Computed values

| crystal | space group | system | theory | remark | result |
|---|---|---|---|---|---|
| amorphous SiO₂ with 4.1 OH/nm² | - | reaction O-H* + Mo(PhEt)2 → O-Mo(PhEt)(PhEt·H)* (Mo(PhEt)2 = bis(ethylbenzene)molybdenum) at a full inhibitor layer of bis(dimethylamino)dimethylsilane (bound by SiMe2(NMe2)2 + H* → SiC4H12N* + C2H7N; 2.1 per nm²), 1.45 nm² surface unit cell, gas-phase pressure of 10 Pa | transition-state theory on ωB97M-V//r2SCAN+rVV10 | not checked against measurements; one patch of a glass that a learned potential made; the slab has a lower form; with estimated vibrations | log10 of the rate constant of the reaction from the adsorbed state in s⁻¹ (250 °C) -12.3 |
| amorphous InGaZnO₄ with 6.9 OH/nm² | - | reaction O-H* + HfCl4 → O-HfCl3* + HCl at a full inhibitor layer of butanethiol (bound by BuSH + OH* → C4H9S* + H2O; 5.2 per nm²), less one molecule per cell,, 1.16 nm² surface unit cell, gas-phase pressure of 10 Pa | transition-state theory on rev-vdW-DF2//r2SCAN+rVV10 | not checked against measurements; from a constrained structure, not a true saddle; one patch of a glass that a learned potential made; the slab has a lower form; the true top may be higher; with estimated vibrations | Arrhenius activation energy of the reaction from the adsorbed state (250 °C) 0.65 eV; log10 of the rate constant of the reaction from the adsorbed state in s⁻¹ (250 °C) 6.8; log10 of the reaction probability per collision (250 °C) -5.9 |
| unimolecular decomposition ZnHCl⁻ → Cl + ZnH⁻ in vacuum | - | - | ωB97M-V//ωB97X-D3(BJ) | not checked against measurements | dissociation energy at 0 K 4.07 eV |
| free-standing rutile (P42/mnm) TiO₂(101) slab with 6 cation layers | - | (2×1) surface cell of 50 Å², 2 HF adsorbed per side | r2SCAN+rVV10 | not checked against measurements; these methods wrongly put other TiO2 phases below rutile | energy relative to the bulk rutile (P42/mnm) phase and free HF at 0 K 41.8 meV per cation |
| aqueous species FeCl₃(H₂O)₂⁻ | - | trigonal bipyramidal, quintet | B3LYP-D4/C-PCM with no outer waters | - | shortest bond length from Fe to Cl 2.318 Å; longest bond length from Fe to Cl 2.388 Å; bond length from Fe to water 2.261 Å |
| c-silicon | - | defect pair of a substitutional Pt atom and a F interstitial defect (Pt_{Si}–Fᵢ), charge 0, spin 1/2, about Cs symmetry, nucleus: Si with 3 Si at 2.34 to 2.36 Å and 1 Pt at 2.35 Å, 2.35 Å from the atom with the most spin, mean of 2 alike | r2SCAN on HSE06 geometries | sensitive to the k-mesh | net spin on the atom (in its Voronoi cell) 0.151 electrons |
| 4H-SiC(0001) with 1 ML of OH (one atop each surface Si) | - | butanethiol adsorbed, surface cell area 0.98 nm² | optB88-vdW//r2SCAN+rVV10 | not checked against measurements; on the hexagonally stacked one of this polytype's two terraces | molecular adsorption energy (negative if bound) -0.64 eV |
| gas-phase reaction SnCpMe3 → SnCpMe2 + Me | - | - | CCSD(T)//PBE0-D3(BJ) | - | bond dissociation enthalpy at 298 K 286.4 kJ/mol |
| am-HfO₂ with 6.7 F per nm² of surface | - | reaction Hf* + 4 F* + 4 HCl(g) → Hf vacancy + HfCl4(g) + 4 HF(g) at a top Hf atom (originally bonded to 5 F and 1 O), 1.19 nm² supercell | HSE06-D3(BJ)//r2SCAN+rVV10 | r2SCAN+rVV10 missed its lab check on which materials etch; one patch of a glass that a learned potential made; the surface is metastable, as it has a lower form | overall reaction energy per atom removed 4.47 eV |
| Si₀.₅Ge₀.₅(100)-p(2×2) (clean, asymmetric-dimer model) | - | C atom (in C4H12NSi; bonded to 3 H and N; one of 2 alike) of reacted SiMe2(NMe2)2 (split into C4H12NSi (on Ge and Si) and C2H6N (on Si)), at a coverage of 0.82/nm² | HSE06 ΔSCF on r2SCAN+rVV10 geometries | its lab check passed, but had no case like this; one random arrangement of the alloy; other products may be lower | core-level C 1s binding energy (from the vacuum level of the adsorbate-free surface, calibrated to one measured line) 290.95 eV |
| gas-phase reaction WCl5 + HOSiH2OSiH2OH → W(OSiH2OSiH2OH)Cl4 + HCl | - | second reactant: a molecular model of a pair of neighbouring silanols; surface modeled: silica | ωB97X-D3(BJ) | the new group bends back onto the metal, which a surface may not allow | W-O distance (new bond in the first product) 1.84 Å; W-O Mayer bond order (new bond in the first product) 1.15; H-O distance (new bond in the first product) 0.97 Å; H-O Mayer bond order (new bond in the first product) 0.89; Hirshfeld charge on the W in the first product 0.56 e |
| beta-gallium oxide | - | defect pair of an Al-on-Ga substitution and a Ga vacancy defect (AlGa–VGa), charge -3, on the Ga site with 4 O at 1.84 to 1.87 Å, atom: O with 1 Al at 1.87 Å and 2 Ga at 1.91 Å, 1.8 Å from the defect | r2SCAN ΔSCF | such values missed their lab check | core-level O 1s binding-energy shift (relative to the same site in the perfect crystal) -1.87 eV; core-level O 1s binding-energy shift (relative to the mean over O's sites in the perfect crystal) -2.09 eV; initial-state part of the O 1s shift (relative to the same site in the perfect crystal) -2.05 eV; final-state (screening) part of the O 1s shift (relative to the same site in the perfect crystal) 0.18 eV |
| clean wurtzite ZnO(101̄0) surface | - | reaction ZnCl2* + pyridine(g) → ZnCl2(py)* (py = pyridine) at a top Zn atom (originally bonded to 3 O), 1.34 nm² supercell | HSE06-D3(BJ)//r2SCAN+rVV10 | not checked against measurements; a state may be metastable | reaction energy of the ligand's uptake -1.32 eV |
| reaction Cu(dmap)2* → Cu(CH3N(CH3)CH2CH(CH2)O)(dmap)* + H* on Al-terminated θ-CuAl2(001) precovered with 5.5 CH3 per nm² | - | 1.83 nm² cell, dmap: 1-dimethylamino-2-propoxide | harmonic transition-state theory on optB88-vdW//rev-vdW-DF2 | the same calculation in rev-vdW-DF2 missed its lab check on clean surfaces' barriers; the surface itself rearranges; the layer rearranges into a higher form than its reference, and a lower one may exist; may be too fast, as any rise to the separated fragments isn't counted | log10 of the forward rate constant in s⁻¹ (200 °C) -3.5; log10 of the forward rate constant in s⁻¹ (300 °C) -0.6; log10 of the forward rate constant in s⁻¹ (400 °C) 1.4; log10 of the reaction probability per collision from the gas (300 °C, if the layer doesn't block it) 0.0 |
| formation of the PH⁺/NH₂⁻ ion pair in electron collisions with free PH(NH₂) molecules | - | - | r2SCAN-D4//ωB97X-D3(BJ) | not checked against measurements; a structure keeps a stray imaginary mode | thermochemical threshold energy at 0 K 13.03 eV |
| the gas-phase reaction Ti(NMe2)3 → Ti(NMe2)2 + NMe2 | - | - | a collision-limit estimate on ωB97M-V//PBE0-D3(BJ) | not checked against measurements | log10 of an upper bound on the high-pressure rate constant in s⁻¹ (200 °C) -18.4; log10 of an upper bound on the high-pressure rate constant in s⁻¹ (300 °C) -11.7; log10 of an upper bound on the high-pressure rate constant in s⁻¹ (400 °C) -7.1 |
| (Zn, Zr)-codoped w-Al₀.₇₅Sc₀.₂₅N with Zn on 4.17% and Zr on 4.17% of cation sites | - | σ = 0, monodomain, single SQS configuration, Al₃₂Sc₁₂Zr₂Zn₂N₄₈ | r2SCAN+rVV10 | not checked against measurements | piezoelectric constant e33 2.37 C/m²; piezoelectric constant e31 -0.71 C/m²; piezoelectric constant e15 -0.30 C/m²; piezoelectric constant e31,f of a clamped film -2.07 C/m² |
| reaction Ru(CH2CHCH2)2(cod)(g) + 39/2 O2(g) → Ru(s) + 14 CO2(g) + 11 H2O(g) | - | cod: 1,5-cyclooctadiene | ωB97M(2) with measured sublimation enthalpies | the same calculation in ωB97M-V missed its lab check | reaction enthalpy at 298 K -84.87 eV |
| amorphous 2:3:1 indium-gallium-zinc oxide | - | In atom (bonded to 5 O at 2.04 to 2.20 Å), quenched, defect-free, sample ID 1 | r2SCAN with semicore states | such values missed their lab check, which had only other elements; a learned potential made the glass | quadrupole coupling C_Q of ¹¹⁵In 295 MHz |
| SiN* dissociation to N* + Si* over Si-terminated TaSi₂(101̄2) | - | - | harmonic transition-state theory on r2SCAN+rVV10//rev-vdW-DF2 | the same calculation in rev-vdW-DF2 missed its lab check on barriers; the surface itself rearranges | log10 of the backward rate constant in s⁻¹ (300 °C, per site at unit coverages) 5.7 |
| amorphous Si3N4 with 4.3 NH2 and 4.3 NH per nm² | - | reaction N-H* + MoO2Cl2 → N-MoO2Cl* + HCl at a full inhibitor layer of dichlorodimethylsilane (bound by SiMe2Cl2 + H* → SiC2H6Cl* + HCl; 2.6 per nm²), less one molecule per cell,, 1.16 nm² cell, gas at 10 Pa | transition-state theory on optB88-vdW//r2SCAN+rVV10 | not checked against measurements; from a constrained structure, not a true saddle; its edge-sharing tetrahedra may be unusually reactive; one patch of a glass that a learned potential made; the products lie above the transition state; the slab has a lower form; with estimated vibrations | Arrhenius activation energy of the reaction from the adsorbed state (400 °C) 0.72 eV; log10 of the rate constant of the reaction from the adsorbed state in s⁻¹ (400 °C) 7.8; log10 of the reaction probability per collision (400 °C) -2.9 |
| amorphous In-Ga-Zn oxide (In:Ga:Zn = 3:1:1) | - | O atom (neighbours In at 2.07 Å (which has 4 O), In at 2.22 Å (5 O), In at 2.25 Å (6 O), In at 2.35 Å (6 O); 2.72 Å from the defect) at an O vacancy (charge +1; the missing O was bonded to 3 In; nearest metals In at 2.1 Å, In at 2.1 Å, In at 2.1 Å, Ga at 3.5 Å and In at 3.8 Å) | HSE06 on r2SCAN geometries | not checked against measurements; a learned potential made the glass; this form is never the stable one in HSE06 | isotropic ¹⁷O hyperfine coupling -68.1 MHz; principal ¹⁷O hyperfine value (smallest in size) -51.5 MHz; principal ¹⁷O hyperfine value (middle in size) -53.1 MHz; principal ¹⁷O hyperfine value (largest in size) -99.6 MHz |
| TaC | Fm-3m | Ni migration by the vacancy mechanism, on Ta's site, paired with a vacancy of Ta | RPBE on r2SCAN geometries | the same calculation in r2SCAN missed its lab check; a lower path may be missing | activation energy of diffusion at a fixed vacancy concentration 3.78 eV |
| second intermediate in the aqueous cleavage of the Si-Si bond of SiHF2-SiH3 (a cluster model of silicon) by F⁻ | - | 3 further explicit waters, etchant at 1 mol/L, associative path; at this point: adduct | B3LYP-D4/C-PCM | - | Si-Si distance (bond to the leaving group) 2.389 Å; Si-O distance (new bond) 2.119 Å; angle between the new bond and the bond to the leaving group 177 degrees |